Compound; System; Theory; Remark; Result
interstitial O at the asymmetric 35.4° grain boundary (1 -4 1)/(-11 -4 5) (Σ27) in bcc Mo; site ranked 18 of 87 from the most stable by a learned potential, 0.79 solute atoms per nm²; PBEsol + Landauer transport; "the same calculation in r2SCAN missed its lab check on pure metals' clean boundaries; the solute changed the boundary's structure"; "RA_doped − RA_clean 0.101 fΩ m²; RA 1.01 fΩ m²; R̄ (incident from (1 -4 1) grain) 56.3 %; R̄ (incident from (-11 -4 5) grain) 55.7 %; areal Landauer conductance 0.5545 ×10¹⁵ S/m²"
O_i at the asymmetric 86° GB (8 -9 1 5)/(4 -3 -1 -15), hcp Ru; number 11 of 143 candidate sites, most stable first, ranked by a machine-learned force field, solute areal density 0.97 nm⁻²; PBEsol + Landauer transport; the same calculation in r2SCAN missed its lab check on pure metals' clean boundaries; "RA_doped − RA_clean -0.008 fΩ m²; RA 0.808 fΩ m²; R̄ (incident from (8 -9 1 5) grain) 53.9 %; R̄ (incident from (4 -3 -1 -15) grain) 59.8 %; areal Landauer conductance 0.7041 ×10¹⁵ S/m²"